PBE gives NaBaHfBiO6 (space group F-43m) (ε_[110] = -1.5%, uniaxial) an E_strained − E_unstrained of 2.024 meV atom⁻¹ and a uniaxial tensile stress (negative in compression) of -2.896 GPa.
MACE-MPA-0+D3(BJ) (machine-learned potential) predicts that C5SiN8 (space group R-3m) has a C44 of 118.5 GPa, a Poisson's ratio from the Hill-averaged bulk and shear moduli of 0.290, a H_V (empirical estimate) of 22.58 GPa, a v_L (polycrystal) of 11.87 km s⁻¹, a shear sound speed (polycrystalline) of 6.454 km s⁻¹ and a Θ_D (elastic) of 1142 K.
r2SCAN gives Cd2LiGe (space group F-43m) a DOS near E_F (about ±0.2 eV) of 0.356 states/eV per atom and an average electron speed at the Fermi level of 9.926 10⁵ m/s.
PBEsol predicts that HfTiO2 (space group R-3m) (at 10 GPa) has a DOS near E_F (about ±0.2 eV) of 0.583 states/eV per atom and an average electron speed at the Fermi level of 4.294 10⁵ m/s.
PET-MAD-S 1.6 (machine-learned potential) gives InGaO3 (space group R3c) (+1.6% biaxial strain in the (0001) plane, other dimensions held) an E_strained − E_unstrained of 8.395 meV atom⁻¹ and an avg. in-plane stress (+ = tension) of 7.422 GPa.
MACE-MPA-0 (machine-learned potential) gives In6PAs4Sb (space group R3) (+1% [1-100] uniaxial strain, lateral dimensions fixed) an E_strained − E_unstrained of 0.732 meV atom⁻¹ and a uniaxial tensile stress (negative in compression) of 0.775 GPa.
TPSS gives Cs2SnI6 (space group Fm-3m) (ε_[111] = -1.5%, uniaxial) an effective mass of electrons of 0.27 mₑ.
PBE0 gives WMoSi4 (space group P2) ((100) plane strained biaxially by +1%) (remark: doubtful: the step to a band edge, which was taken from another method's bands, may not hold here) a calculated E_g^dir of 1.723 eV.